First-principles data

Crystal; Space group; System; Method; Minimum In–N interatomic distance in charge state -4 [Å]; Distance of the In atom from the lattice site, charge -4 [Å]
Al7BN8; Cm, No. 8; In dopant on a B site (In_B), chemically ordered alloy; DD-RSH-CAM; 2.20; 0.20